Q: What does PBEsol give for the band of the bend of OH bonded to Si (mixed with the motion of the slab's own bonds; Si-O stretch of OH bonded to Si; the 2nd highest in wavenumber of 3 such; one mode per cell) at the reacting site before the step O-H* + SiMe3(NEt2) → O-SiMe2(NEt2)* + CH4 on amorphous SiO2 with 4.1 OH per nm² (1.5 nm² cell) (remark: not checked against measurements; one small patch, and a learned potential made the glass; less sure, as it couples to atoms that were held)?
A: The infrared intensity (per cell, field normal to the surface) is 55 km/mol.

Task: estimate the PBEsol result for the band of the antisymmetric deformation of CH3 bonded to two Si (mixed with the antisymmetric deformation of CH3 bonded to N; the higher in wavenumber of 2 such; one mode per cell) at the reacting site after the step SiMe3(NMe2) → SiMe3* + NMe2* on bare β-Si3N4(0001) (1.5 nm² cell) (remark: not checked against measurements; the product may have lower forms).
Answer: infrared intensity (per cell, field normal to the surface) 1.5 km/mol

Task: estimate the rev-vdW-DF2 result for the band of the Ge-H stretch of GeH2 bonded to two Si (the higher in wavenumber of 2 such; one mode per cell) at the reacting site before the step Cl* + H* → HCl(g) (with both atoms from the first of two neighbouring top atoms that aren't dimerised (SiH-Cl and GeH-H); each site atom also has an outer H) on Si(001)-2×1 with all other surface sites capped by H (2.4 nm² cell) (remark: not checked against measurements).
Answer: infrared intensity (per cell, field normal to the surface) 4.3 km/mol